PBEsol ΔSCF on r2SCAN+rVV10 geometries gives a Cl atom (bonded to Ta; Cl-Ta 2.31 Å; one of 2 alike) of intact adsorbed TaCl5 on pristine monoclinic HfO$_{2}$($\bar{1}$11) (coverage 0.76 per nm²) (remark: not checked against measurements) a core-level Cl 2p3/2 binding-energy shift (relative to Cl bonded to Ta in gaseous TaCl5, a mean over 5 such atoms) of -1.77 eV.
PBEsol ΔSCF on r2SCAN+rVV10 geometries predicts that a Cl atom (bonded to Ti of the surface) of reacted SiH2Cl2 (split into ClH2Si (on O and Ti) and Cl (on Ti)) on pristine anatase TiO$_{2}$(101) (coverage 0.86 per nm²) (remark: not checked against measurements; other products may be lower) has a core-level Cl 2p3/2 binding-energy shift (relative to Cl bonded to Si in gaseous SiH2Cl2) of -3.11 eV.
PBEsol ΔSCF on r2SCAN+rVV10 geometries gives a Cl atom (in ClMo; bonded to Mo, and to 3 Ta of the surface) of reacted MoO2Cl2 (split into ClMo (on Ta), 2 × O (on Ta) and Cl (on Ta)) on bare θ-TaN(0001), ending in Ta (coverage 1.12 per nm²) (remark: not checked against measurements; the surface is metastable, as it has a lower form; other products may be lower) a core-level Cl 2p3/2 binding-energy shift (relative to Cl bonded to Mo in gaseous MoO2Cl2, after adding the adsorbate-free surface's work function) of -0.78 eV.
r2SCAN ΔSCF on r2SCAN+rVV10 geometries gives a Cl atom (bonded to Al of the surface; one of 2 alike) of the adsorbed product of the step SiH2Cl* → SiH2* + Cl* (earlier: SiH2Cl2 dissociates at its bond to Cl) on bare Al(111) (coverage 0.91 per nm²) (remark: not checked against measurements; the product may have lower forms) a core-level Cl 2p3/2 binding-energy shift (relative to Cl bonded to Si in gaseous SiH2Cl2, after adding the adsorbate-free surface's work function) of -4.31 eV, an initial-state part of the Cl 2p3/2 shift (relative to Cl bonded to Si in gaseous SiH2Cl2, after adding the adsorbate-free surface's work function) of -1.46 eV and a final-state (screening) part of the Cl 2p3/2 shift (relative to Cl bonded to Si in gaseous SiH2Cl2, after adding the adsorbate-free surface's work function) of -2.85 eV.
r2SCAN ΔSCF on r2SCAN+rVV10 geometries gives a Cl atom (bonded to 3 Co of the surface; one of 4 alike) of reacted SnCl4 (split into Sn (on Co) and 4 × Cl (on Co)) on bare Co(0001) (coverage 1.19 per nm²) (remark: not checked against measurements; other products may be lower) a core-level Cl 2p3/2 binding-energy shift (relative to Cl bonded to Sn in gaseous SnCl4, after adding the adsorbate-free surface's work function) of -2.60 eV, an initial-state part of the Cl 2p3/2 shift (relative to Cl bonded to Sn in gaseous SnCl4, after adding the adsorbate-free surface's work function) of 0.22 eV and a final-state (screening) part of the Cl 2p3/2 shift (relative to Cl bonded to Sn in gaseous SnCl4, after adding the adsorbate-free surface's work function) of -2.82 eV.
r2SCAN ΔSCF on r2SCAN+rVV10 geometries gives a Cl atom (in BCl2; bonded to B, and to Al of the surface) of the adsorbed product of the step BCl3 → BCl2* + Cl* on clean α-Al$_{2}$O$_{3}$(0001) slab (coverage 0.73 per nm²) (remark: not checked against measurements; the product may have lower forms) a core-level Cl 2p3/2 binding-energy shift (relative to Cl bonded to B in gaseous BCl3) of 0.13 eV, an initial-state part of the Cl 2p3/2 shift (relative to Cl bonded to B in gaseous BCl3) of 1.27 eV and a final-state (screening) part of the Cl 2p3/2 shift (relative to Cl bonded to B in gaseous BCl3) of -1.14 eV.
r2SCAN ΔSCF on r2SCAN+rVV10 geometries gives a Cl atom (in Cl2Si; bonded to Si; accepting an H bond from O; one of 2 alike) of the adsorbed product of the step O-H* + O-SiCl3* → (O)2SiCl2* + HCl (earlier: SiCl4 binds at O-H and loses Cl as HCl) on SiO$_{2}$(101) (α-cristobalite, single SiOH: 4.9 nm⁻²) (coverage 0.61 per nm²) (remark: not checked against measurements; the product may have lower forms) a core-level Cl 2p3/2 binding-energy shift (relative to Cl bonded to Si in gaseous SiCl4) of -0.26 eV, an initial-state part of the Cl 2p3/2 shift (relative to Cl bonded to Si in gaseous SiCl4) of 0.29 eV and a final-state (screening) part of the Cl 2p3/2 shift (relative to Cl bonded to Si in gaseous SiCl4) of -0.55 eV.
PBEsol ΔSCF on r2SCAN+rVV10 geometries gives a Cl atom (bonded to Ir of the surface) of reacted SOCl2 (split into ClOS (on Ir and O) and Cl (on Ir)) on (111) surface of iridium with 25% of its fcc hollows occupied by oxygen in a 2×2 superstructure (coverage 0.98 per nm²) (remark: not checked against measurements; other products may be lower) a core-level Cl 2p3/2 binding-energy shift (relative to Cl bonded to S in gaseous SOCl2, after adding the adsorbate-free surface's work function) of -3.00 eV.
HSE06 ΔSCF on r2SCAN+rVV10 geometries gives a Cl atom (bonded to Si; one of 4 alike) of intact adsorbed Si2Cl6 on clean (10$\bar{1}$0) surface of AlN (coverage 1.08 per nm²) (remark: not checked against measurements; at best metastable, as a reacted form is lower) a core-level Cl 2p3/2 binding-energy shift (relative to Cl bonded to Si in gaseous Si2Cl6) of -0.50 eV.
PBEsol ΔSCF on r2SCAN+rVV10 geometries gives a Cl atom (in Cl3Ti; bonded to Ti) of reacted TiCl4 (split into Cl3Ti (on Ge and Si) and Cl (on Si)) on p(2×2) asymmetric-dimer phase of clean Si$_{0.5}$Ge$_{0.5}$(100) (coverage 0.82 per nm²) (remark: not checked against measurements; one random arrangement of the alloy; other products may be lower; less sure, as electrons probably drifted into a level that the hole pulls down) a core-level Cl 2p3/2 binding-energy shift (relative to Cl bonded to Ti in gaseous TiCl4) of -2.58 eV.